Computed values

[HSE06+D3(BJ)] LuIBr [P21/m, #11]: formation enthalpy = -1.69 eV atom⁻¹
[DFT-r2SCAN] CdGaSbS [R3m, #160]: formation enthalpy = -0.50 eV atom⁻¹
[vdW-DF3-opt2] YNbGe [I4/mmm, #139] (remark: doubtful: it includes the strain energy of another functional's geometry): formation enthalpy = -0.67 eV atom⁻¹
[rMS-RPBEl] PuAl2 [Fd-3m] (remark: not the ground state): formation enthalpy = -0.45 eV atom⁻¹; vs experiment: formation enthalpy = -141.9 kJ/mol, or -0.4902 eV/atom
[DFT-PBEsol] SrCaNI [P-3m1, #164], P3m1 ordering, 50% unlike pairs: formation enthalpy = -1.29 eV atom⁻¹
[OFR2] HfTaSnTe6 [P3m1, #156] (remark: doubtful: it includes the strain energy of another functional's geometry): formation enthalpy = -0.43 eV atom⁻¹
[DFT-PBEsol] IrAsO4 [C2/c, #15]: formation enthalpy = -0.96 eV atom⁻¹
[DFT-r2SCAN] Sn6S2SeTe3 [C2/m, #12]: formation enthalpy = -0.31 eV atom⁻¹
[DFT (LDA)] Ruddlesden–Popper K2SrTa2O7: formation enthalpy = -3.08 eV atom⁻¹
[DFT-PBEsol] Mg2La3AlO8 [Amm2, #38]: formation enthalpy = -2.91 eV atom⁻¹
[DFT-HSE06] BaMgAu2As2 [P-3m1, #164] (remark: doubtful: it includes the strain energy of another functional's geometry): formation enthalpy = -0.73 eV atom⁻¹
[optB88-vdW] ZrIrAs [P-43m] (remark: doubtful: it includes the strain energy of another functional's geometry): formation enthalpy = -0.57 eV atom⁻¹
[DFT (LDA)] NaBiSn2O6 [P4/mmm] (remark: doubtful: it includes the strain energy of another functional's geometry): formation enthalpy = -1.75 eV atom⁻¹
[DFT (LDA)] Ca2ScBiO6 [R-3, #148] (remark: doubtful: it includes the strain energy of another functional's geometry): formation enthalpy = -2.78 eV atom⁻¹
[WC] BaSrIn2Al2Te8 [P422, #89] (remark: doubtful: it includes the strain energy of another functional's geometry): formation enthalpy = -0.79 eV atom⁻¹
[TM] Zn5In2S8 [I-4m2] (remark: doubtful: it includes the strain energy of another functional's geometry): formation enthalpy = -0.71 eV atom⁻¹
[rMS-RPBEl] FeCo2Pd [P3m1] (remark: doubtful: it includes the strain energy of another functional's geometry): formation enthalpy = 0.07 eV atom⁻¹
[BEEF-vdW] Pd3Ni2AgIn2 [R3m, #160]: formation enthalpy = -0.18 eV atom⁻¹
[DFT-PBEsol] TiCo3Al2 [P4/mmm, #123]: formation enthalpy = -0.58 eV atom⁻¹
[DFT-r2SCAN] TaW3Ni2 [Cmmm, #65]: formation enthalpy = 0.05 eV atom⁻¹
[DFT-r2SCAN] In3Au2P5 [P4/mmm, #123]: formation enthalpy = 0.15 eV atom⁻¹
[DFT-HSE06] CdMg5SSe5 [P3m1, #156]: formation enthalpy = -1.32 eV atom⁻¹
[DFT-r2SCAN] Ti2InN [P63/mmc] (remark: doubtful: it includes the strain energy of another functional's geometry): formation enthalpy = -1.20 eV atom⁻¹
[SCAN+rVV10] Hf2AuAl [I4/mmm]: formation enthalpy = -0.58 eV atom⁻¹
[DFT-PBEsol] strontium zirconium oxide (SrZrO3) [R-3c, #167]: formation enthalpy = -3.41 eV atom⁻¹; vs experiment: SrZrO3 (Pnma): formation enthalpy = -1767.3 kJ/mol (298 K)
[r2SCAN+SOC] SrHg2Sn2 [P21/m, #11]: formation enthalpy = -0.39 eV atom⁻¹
[SCAN+rVV10] La2TiN2Se2 [I4/mmm]: formation enthalpy = -2.08 eV atom⁻¹
[WC] Y2ScAlO6 [C2/m, #12]: formation enthalpy = -3.59 eV atom⁻¹
[PET-OMat-S (machine-learned potential)] Cu5Rh7 [P3m1, #156]: formation enthalpy = 0.06 eV atom⁻¹
[DFT-r2SCAN] In2B2PSb3 [P-4m2, #115]: formation enthalpy = 0.19 eV atom⁻¹
[r2SCAN+D3(BJ)] NbMo2S3Te2Se [Cm, #8]: formation enthalpy = -0.81 eV atom⁻¹
[DFT-PBEsol] CoCu2Ti4 [R-3m]: formation enthalpy = 0.05 eV atom⁻¹